{"formula": "Pt₃PdIn₂", "sg": "P4/mmm", "xc": "DFT (PBEsol)", "density [g/cm³]": 15.53, "mean distance to the nearest neighbour [Å]": 2.786, "lattice constant a [Å]": 2.979, "mean distance from the Pd site to its 12 nearest neighbours [Å]": 2.840}
{"formula": "Ni₄Mo₃WSe₁₆", "sg": "C2", "xc": "DFT (r2SCAN)", "density [g/cm³]": 7.086, "mean distance to the nearest neighbour [Å]": 2.428, "lattice constant a [Å]": 10.72, "lattice constant b [Å]": 13.97, "lattice constant c [Å]": 8.095, "β of the conventional cell [°]": 130.4}
{"formula": "MgBeZn2Se4", "sg": "I-42m", "xc": "DFT (PBEsol)", "density [g/cm³]": 4.586, "mean distance to the nearest neighbour [Å]": 2.329, "lattice constant a [Å]": 5.640, "lattice constant c [Å]": 10.93, "mean distance from the Be site to its 4 nearest neighbours [Å]": 2.237}
{"formula": "Ni₆IrPt", "sg": "P4/mmm", "xc": "DFT (r2SCAN)", "density [g/cm³]": 13.04, "mean distance to the nearest neighbour [Å]": 2.542, "lattice constant a [Å]": 3.615, "lattice constant c [Å]": 7.207, "mean distance from the Ni site to its 12 nearest neighbours [Å]": 2.554}
{"formula": "IrNi₂Cu₂Al₅", "sg": "P4mm", "xc": "DFT (r2SCAN)", "density [g/cm³]": 7.567, "mean distance to the nearest neighbour [Å]": 2.515, "lattice constant a [Å]": 2.941, "lattice constant c [Å]": 14.50, "mean distance from the Ir site to its 8 nearest neighbours [Å]": 2.582}
{"formula": "indium monobismuthide (InBi)", "sg": "Fm3̄m", "xc": "DFT (r2SCAN)", "density [g/cm³]": 8.761, "mean distance to the nearest neighbour [Å]": 3.131, "lattice constant a [Å]": 6.261, "mean distance from the Bi site to its 6 nearest neighbours [Å]": 3.131}
{"formula": "Hf₄NiGaN₂", "sg": "P6̄m2", "xc": "DFT (r2SCAN)", "density [g/cm³]": 12.25, "mean distance to the nearest neighbour [Å]": 2.373, "lattice constant a [Å]": 3.187, "lattice constant c [Å]": 13.41, "mean distance from the Ni site to its 12 nearest neighbours [Å]": 2.929}
{"formula": "rhenium (Re)", "sg": "P6₃/mmc", "experiment": "Re (hcp, P63/mmc): density 21 g/cm³ (293 K)", "xc": "DFT (PBEsol)", "density [g/cm³]": 21.25, "mean distance to the nearest neighbour [Å]": 2.728, "lattice constant a [Å]": 2.752, "lattice constant c [Å]": 8.871, "mean distance from the Re site to its 12 nearest neighbours [Å]": 2.740}
{"formula": "Na₂PbI₄", "sg": "Imma", "case": "Imma atomic arrangement with 62% mixed pairs", "xc": "hybrid DFT (HSE06)", "density [g/cm³]": 4.635, "mean distance to the nearest neighbour [Å]": 3.187, "lattice constant a [Å]": 9.228, "lattice constant b [Å]": 12.72, "lattice constant c [Å]": 9.292}
{"formula": "Zn6GaAl", "sg": "Cmmm", "case": "Cmmm order", "xc": "DFT (PBEsol)", "density [g/cm³]": 6.832, "mean distance to the nearest neighbour [Å]": 2.732, "lattice constant a [Å]": 5.469, "lattice constant b [Å]": 16.70, "lattice constant c [Å]": 7.807}
{"formula": "ordered Hf₀.₅Ti₀.₅Se₂", "sg": "Cm", "xc": "r2SCAN+D3(BJ)", "density [g/cm³]": 6.363, "mean distance to the nearest neighbour [Å]": 2.573, "lattice constant a [Å]": 12.66, "lattice constant b [Å]": 7.310, "lattice constant c [Å]": 13.77, "β of the conventional cell [°]": 117.3}
{"formula": "Pb₄SSeTe₂", "sg": "Imma", "case": "Imma atomic arrangement with 46% mixed pairs", "xc": "hybrid DFT (HSE06)", "density [g/cm³]": 7.979, "mean distance to the nearest neighbour [Å]": 3.091, "lattice constant a [Å]": 8.897, "lattice constant b [Å]": 8.892, "lattice constant c [Å]": 12.57}
{"formula": "GdAuOS", "sg": "Cmme", "xc": "DFT (PBEsol)", "density [g/cm³]": 9.609, "mean distance to the nearest neighbour [Å]": 2.324, "lattice constant a [Å]": 5.582, "lattice constant b [Å]": 5.590, "lattice constant c [Å]": 8.911, "mean distance from the Gd site to its 4 nearest neighbours [Å]": 2.275}
{"formula": "RbKLiP", "sg": "P2₁/m", "xc": "hybrid DFT (HSE06)", "density [g/cm³]": 2.239, "mean distance to the nearest neighbour [Å]": 2.893, "lattice constant a [Å]": 6.241, "lattice constant b [Å]": 5.955, "lattice constant c [Å]": 6.687, "β of the conventional cell [°]": 104.1}
{"formula": "FeCr2S4", "sg": "Fd-3m", "case": "+0.5% uniaxial strain along [001]", "experiment": "unstrained FeCr2S4 (daubréelite, Fd-3m): density 3.866 g/cm³ (X-ray density)", "xc": "DFT (PBEsol)", "density [g/cm³]": 4.184, "mean distance to the nearest neighbour [Å]": 2.261, "shortest distance from Cr to its first shell of neighbours [Å]": 2.358, "longest distance from Cr to its first shell of neighbours [Å]": 2.362, "mean transverse strain [%]": -0.154}
{"formula": "BaMgAg₂Al", "sg": "C2", "xc": "DFT (r2SCAN)", "density [g/cm³]": 5.347, "mean distance to the nearest neighbour [Å]": 2.856, "lattice constant a [Å]": 6.536, "lattice constant b [Å]": 19.13, "lattice constant c [Å]": 6.839, "β of the conventional cell [°]": 118.2}
{"formula": "C₄H₅AsO₄S", "sg": "P1̄", "xc": "rVV10", "density [g/cm³]": 2.082, "mean distance to the nearest neighbour [Å]": 1.282, "lattice constant a [Å]": 6.386, "lattice constant c [Å]": 8.802, "mean distance from the As site to its first shell of neighbours [Å]": 1.538}
{"formula": "Se", "sg": "P42/mnm", "experiment": "Se (metallic, P3121): density 4.79 g/cm³ (298 K)", "xc": "r2SCAN+D3(BJ)", "remark": "doubtful: the k-mesh, or the interpolation on it, may be too coarse", "density [g/cm³]": 4.910, "mean distance to the nearest neighbour [Å]": 2.186, "lattice constant a [Å]": 5.596, "lattice constant c [Å]": 3.412, "mean distance from the Se site to its first shell of neighbours [Å]": 2.186}
{"formula": "MnCo₄Al₂Ga", "sg": "Pmmm", "xc": "DFT (r2SCAN)", "remark": "doubtful", "density [g/cm³]": 7.424, "mean distance to the nearest neighbour [Å]": 2.446, "lattice constant a [Å]": 2.915, "lattice constant b [Å]": 3.989, "lattice constant c [Å]": 7.970, "mean distance from the Ga site to its 14 nearest neighbours [Å]": 2.636}
{"formula": "Pd₅ZnSb", "sg": "P4/mmm", "xc": "DFT (r2SCAN)", "density [g/cm³]": 10.33, "mean distance to the nearest neighbour [Å]": 2.675, "lattice constant a [Å]": 4.001, "lattice constant c [Å]": 7.223, "mean distance from the Zn site to its 12 nearest neighbours [Å]": 2.772}
{"formula": "C₆H₅ClN₂", "sg": "P1̄", "case": "under an applied pressure of 6 GPa", "xc": "r2SCAN+D3(BJ)", "density [g/cm³]": 1.893, "mean distance to the nearest neighbour [Å]": 1.168, "shortest distance from N to its first shell of neighbours [Å]": 1.051, "longest distance from N to its first shell of neighbours [Å]": 1.152, "change in volume [%]": -22.09}
{"formula": "iron(II) pyrophosphate (Fe₂P₂O₇)", "sg": "P2₁/c", "xc": "DFT (r2SCAN)", "density [g/cm³]": 3.926, "mean distance to the nearest neighbour [Å]": 1.610, "lattice constant a [Å]": 4.498, "lattice constant b [Å]": 9.895, "lattice constant c [Å]": 5.473, "β of the conventional cell [°]": 97.28}
{"formula": "Ca4ZnSe5", "sg": "R-3m", "xc": "DFT (r2SCAN)", "density [g/cm³]": 4.182, "mean distance to the nearest neighbour [Å]": 2.891, "lattice constant a [Å]": 4.117, "lattice constant c [Å]": 50.35, "mean distance from the Zn site to its 6 nearest neighbours [Å]": 2.763}
{"formula": "TiRhAgSn", "sg": "F-43m", "xc": "DFT (r2SCAN)", "density [g/cm³]": 9.354, "mean distance to the nearest neighbour [Å]": 2.792, "lattice constant a [Å]": 6.447, "mean distance from the Ag site to its 8 nearest neighbours [Å]": 2.792}